SiO<sub>2</sub> (silica) (P3<sub>1</sub>21, #152), α-quartz structure, in compression along [10-10], other stresses relaxed / r²SCAN / true compressive stress (at 0.8% compressive strain) 0.63 GPa / true compressive stress (at 2% compressive strain) 1.62 GPa / true compressive stress (at 4% compressive strain) 3.39 GPa / true compressive stress (at 6% compressive strain) 5.34 GPa / true compressive stress (at 8% compressive strain) 7.41 GPa / true compressive stress (at 10% compressive strain) 9.77 GPa
InP (indium phosphide) (F-43m, #216), in compression along [100], other stresses relaxed / GGA-PBEsol / true compressive stress (at 0.8% compressive strain) 0.45 GPa / true compressive stress (at 2% compressive strain) 1.09 GPa / true compressive stress (at 4% compressive strain) 2.05 GPa / true compressive stress (at 6% compressive strain) 2.89 GPa / true compressive stress (at 8% compressive strain) 3.63 GPa / true compressive stress (at 10% compressive strain) 4.24 GPa
LiNbO<sub>3</sub> (lithium niobate) (R3c, #161), LiNbO3-type structure, in compression along [0001], other stresses relaxed / GGA-PBEsol / true compressive stress (at 0.8% compressive strain) 1.58 GPa / true compressive stress (at 2% compressive strain) 3.97 GPa / true compressive stress (at 4% compressive strain) 7.99 GPa / true compressive stress (at 6% compressive strain) 12.0 GPa / true compressive stress (at 8% compressive strain) 16.0 GPa / true compressive stress (at 10% compressive strain) 20.0 GPa
Ru (ruthenium) (P6<sub>3</sub>/mmc, #194), in compression along [2-1-10], other stresses relaxed / r²SCAN (remark: past the first instability in r2SCAN) / true compressive stress (at 18% compressive strain) 108.9 GPa
Si<sub>3</sub>N<sub>4</sub> (silicon nitride) (P6<sub>3</sub>/m, #176), β-Si3N4-type structure, in compression along [2-1-10], other stresses relaxed / RPBE (remark: the structure may change to another form before the highest stress) / true compressive stress (at 14.5% compressive strain) 32.9 GPa / true compressive stress (at 14.8% compressive strain) 33.2 GPa / true compressive stress (at 15% compressive strain) 33.8 GPa / true compressive stress (at 15.2% compressive strain) 34.2 GPa / true compressive stress (at 15.5% compressive strain) 35.1 GPa / true compressive stress (at 15.8% compressive strain) 35.8 GPa
Ir (iridium) (Fm-3m, #225), in compression along [110], other stresses relaxed / RPBE (remark: past the first instability in r2SCAN) / true compressive stress (at 30% compressive strain) 487.0 GPa
TiN (titanium nitride) (Fm-3m, #225), in compression along [100], other stresses relaxed / GGA-PBEsol (remark: past the first instability in r2SCAN) / true compressive stress (at 26% compressive strain) 525.9 GPa / true compressive stress (at 28% compressive strain) 559.9 GPa / true compressive stress (at 30% compressive strain) 576.5 GPa
TaN (tantalum nitride) (P-6m2, #187), WC-type structure, in compression along [2-1-10], other stresses relaxed / GGA-PBEsol / true compressive stress (at 12% compressive strain) 109.8 GPa / true compressive stress (at 14% compressive strain) 136.5 GPa / true compressive stress (at 16% compressive strain) 166.3 GPa / true compressive stress (at 18% compressive strain) 199.1 GPa / true compressive stress (at 20% compressive strain) 236.2 GPa
Al (Fm-3m), in compression along [100], other stresses relaxed / RPBE / true compressive stress (at 0.8% compressive strain) 0.55 GPa / true compressive stress (at 2% compressive strain) 1.39 GPa / true compressive stress (at 4% compressive strain) 2.92 GPa / true compressive stress (at 6% compressive strain) 4.48 GPa / true compressive stress (at 8% compressive strain) 6.05 GPa / true compressive stress (at 10% compressive strain) 7.54 GPa
RuAl (Pm-3m), in compression along [100], other stresses relaxed / r²SCAN / true compressive stress (at 0.8% compressive strain) 1.97 GPa / true compressive stress (at 2% compressive strain) 5.13 GPa / true compressive stress (at 4% compressive strain) 11.0 GPa / true compressive stress (at 6% compressive strain) 18.2 GPa / true compressive stress (at 8% compressive strain) 26.8 GPa / true compressive stress (at 10% compressive strain) 36.9 GPa
Cu (copper) (Fm-3m, #225), in compression along [111], other stresses relaxed / GGA-PBEsol / true compressive stress (at 12% compressive strain) 27.5 GPa
W (Im-3m), in compression along [100], other stresses relaxed / GGA-PBEsol / true compressive stress (at 11% compressive strain) 48.0 GPa / true compressive stress (at 12% compressive strain) 47.0 GPa / true compressive stress (at 12.2% compressive strain) 45.9 GPa / true compressive stress (at 12.5% compressive strain) 45.0 GPa / true compressive stress (at 13% compressive strain) 41.9 GPa / true compressive stress (at 14% compressive strain) 36.8 GPa
NiSi (nickel monosilicide) (Pnma, #62), MnP-type structure, axes b < a < c, in compression along [001], other stresses relaxed / RPBE (remark: the structure may change to another form before the highest stress; not well converged with the k-mesh, so an early peak may not be real) / true compressive stress (at 9.5% compressive strain) 8.14 GPa / true compressive stress (at 10% compressive strain) 8.07 GPa / true compressive stress (at 11% compressive strain) 8.17 GPa / true compressive stress (at 12% compressive strain) 8.81 GPa / true compressive stress (at 14% compressive strain) 9.88 GPa / true compressive stress (at 15% compressive strain) 10.0 GPa
CoSi<sub>2</sub> (cobalt disilicide) (Fm-3m, #225), fluorite-type structure, in compression along [110], other stresses relaxed / RPBE / true compressive stress (at 0.8% compressive strain) 1.39 GPa / true compressive stress (at 2% compressive strain) 3.23 GPa / true compressive stress (at 4% compressive strain) 5.46 GPa